Computed values

[DFT (PBE)] Bi2 O6 Sn1 Sr1 (space group R32, rhombohedral): hole effective mass mh* harmonically averaged over directions = 0.334 m_0
[DFT (PBE)] Sr2In2GaPb (space group P3m1): V/N = 32 Å³/atom
[SevenNet-0 (machine-learned potential)] Mg2 O6 Sc1 Ta1 (space group Pmm2, orthorhombic) (remark: without LO-TO splitting): highest phonon wavenumber at q = 0 (without LO–TO splitting) = 832 cm^-1
[DFT (PBEsol)] Al1 In1 S3 (space group P63/mmc, hexagonal), -0.5% uniaxial strain along [11-20] (remark: doubtful): mean clamped-ion dielectric constant = 7.645, isotropically averaged refractive index n(λ → ∞) = 2.765
[MACE-MPA-0 (machine-learned potential)] Fe1 Mn1 Ni6 (space group P4/mmm, tetragonal), +1.6% biaxial strain in the (001) plane: strain energy Es = 4.845 meV/atom, mean in-plane normal stress in the tension-positive convention = 4.106 GPa
[DFT (PBE)] Hf3 Nb1 O8 (space group Amm2, orthorhombic), +2.25% biaxial strain in the (001) plane: V/N = 12 Å³/atom
[r2SCAN meta-GGA] Co6 Mo1 W1 (space group P-6m2, hexagonal): DOS within ~0.2 eV of EF = 0.624 states/eV per atom, spin polarization around the Fermi energy = 10.69 %, largest single-site spin moment (m_max) = 0.931 Bohr magnetons
[DFT (PBEsol)] InGaO3 (space group Cm), +1.6% uniaxial strain along [001], other dimensions held: calculated lowest direct band-gap energy E_dir = 1.116 eV; vs measured: unstrained InGaO3 (β-Ga2O3 type, C2/m): band gap = 3.3 eV (approximate)